DFT results

| Formula | Symmetry | Functional | Remark | Result |
|---|---|---|---|---|
| PtTe2I | #12 | r2SCAN+rVV10 | - | I 5p PDOS per atom integrated over occupied states 5.3; occupied I 5p band center relative to the Fermi level -1.91 eV |
| C24H40N2O4 | P-1 | r2SCAN+rVV10 | - | elastic modulus c44 5.3 GPa; elastic modulus c55 2.8 GPa; elastic modulus c66 6.3 GPa; elastic modulus c14 2.1 GPa; elastic modulus c15 -0.1 GPa; elastic modulus c16 2.8 GPa |
| Ba2Pt4Ga3Al | P-4m2 | r2SCAN | - | abs. cross section per particle volume (small sphere in water, 400–700 nm) 27 μm²/μm³; abs. cross section per particle volume (small sphere in water, 700–1350 nm) 5.5 μm²/μm³ |
| Cs5AsSe4Cl2 | Amm2 | r2SCAN+rVV10 | - | occupied Se 4p band center relative to the valence band maximum -1.19 eV; Cl 3p PDOS per atom integrated over occupied states 5.8; occupied Cl 3p band center relative to the valence band maximum -2.36 eV |
| Mg3Mn2Si4O14 | #15 | r2SCAN+U | - | electron m* at 5° relative to the c axis 5.0 m0; conduction-band effective mass along b 22 m0; electron eff. mass (5° off the (100) normal) 22 m0 |
| BaIrCuZn | #160 | r2SCAN | metallic, and in good metals electrons carry most of the heat | ratio of bulk to shear moduli (K/G) 2.78; longitudinal wave speed c_L 3.52 km/s; shear sound velocity 1.73 km/s; Debye velocity 1.95 km/s; T_Debye 205 K; κ_L,min 0.48 W/m·K |
| PbFe2Cl8 | #12 | r2SCAN+U+rVV10 | - | avg. Bader charge (Pb) 1.39 e; avg. Bader charge (Fe) 1.61 e; avg. Bader charge (Cl) -0.58 e |
| TiRuP | #62 | r2SCAN | - | bare plasma frequency ω_pl 2.68 eV; RMS Fermi velocity 2.25 ×10⁵ m/s; electrical resistivity times electron MFP 16.6 ×10⁻¹⁶ Ω m²; min. plasma freq. 2.37 eV; plasma frequency along the direction where it is highest 3.02 eV; ρλ product along the best axis 13.7 ×10⁻¹⁶ Ω m² |
| Ba2Ag2Te3 | #12 | r2SCAN+rVV10 shifted to the HSE06 gap | - | RI at 589 nm (vibration direction 20° from a) 2.99; refractive index n_b at 589 nm 3.15; principal index of refraction at λ = 589 nm with vibration direction 51° from c 3.17 |
| Cu5ZnAl2 | I4/mmm | r2SCAN | - | avg. Bader vol. (Cu) 14.4 Å3; avg. Bader vol. (Zn) 12.2 Å3; avg. Bader vol. (Al) 7.5 Å3 |
| Sr3CuSb2O9 | #12 | r2SCAN | - | formation energy from the elements -2.18 eV atom⁻¹ |
| PbPuF6 | R-3m | r2SCAN | - | hole effective mass in the ab plane 2.2 m0; hole effective mass along [001] 2.4 m0 |
| Y2PdPtAl4 | #38 | r2SCAN | - | DOS at the Fermi level 0.35 per eV per atom |
| GdZnTl | #194 | r2SCAN | - | real part of the relative permittivity at 633 nm 0.37; imaginary part of the relative permittivity at 633 nm 23 |
| Li3B5O8(OH)2 | #92 | r2SCAN | - | electron effective mass 0.66 m0 |
| Y2ScSnC | P4/mmm | r2SCAN | - | shear elastic modulus 72.3 GPa; tensile modulus 172 GPa; Poisson ratio (ν) 0.19; density 5.39 g/cc; bulk modulus (K) 92.4 GPa; universal anisotropic index 0.09 |